Formula; Symmetry; System; Theory; Remark; Result
H-covered AlN(000-1); -; neutral As atom on N's site, 0.75 ML H (per top-layer atom), cell area 1.00 nm²; r2SCAN+rVV10; "includes a rearrangement of the surface; charges from the smooth valence density"; "Bader charge of the As atom (in the top atomic layer (a covered site)) -1.17 e; Bader charge of the As atom (in the top atomic layer (a threefold site)) -2.08 e; Bader charge of the As atom (in the third atomic layer) -2.19 e; Bader charge of the As atom (in the fifth atomic layer) -2.20 e"
Ge₄SeS₃; P-1, #2; interstitial arsenic atom (Asᵢ), atomically ordered alloy; r2SCAN+rVV10; this charge state isn't settled; Q_Bader(As), q = +1 0.06 e